First-principles data

We ran r2SCAN on TiPtSi (P6$_3$mc) and found that its density is 9.770 g/cc, its average nearest-neighbor distance ⟨d$_{NN}$⟩ is 2.514 Å, its lattice constant a is 4.119 Å, its c-axis lattice parameter is 6.271 Å and its minimum distance from Pt to any other atom is 2.460 Å.
We ran r2SCAN on Sr$_2$SnSiGe (Pm) and found that its density is 4.713 g/cc, its average nearest-neighbor distance ⟨d$_{NN}$⟩ is 2.843 Å, its average distance between Ge and its 2 nearest neighbours is 2.439 Å and its average distance between Si and its 2 nearest neighbours is 2.439 Å.
We ran r2SCAN on KCaAt3 (P63/mmc) and found that its density is 4.774 g/cc, its average nearest-neighbor distance ⟨d$_{NN}$⟩ is 3.426 Å, its lattice constant a is 8.604 Å, its c-axis lattice parameter is 7.695 Å and its avg. NN distance at the K site (12 neighbors) is 4.419 Å.
When Sn$_3$C (R-3m) is calculated with PBEsol, the density is 7.420 g/cc, the average nearest-neighbor distance ⟨d$_{NN}$⟩ is 2.632 Å, the lattice constant a is 3.384 Å, the c-axis lattice parameter is 24.93 Å and the mean first-shell distance ⟨R⟩ for the Sn site is 3.058 Å.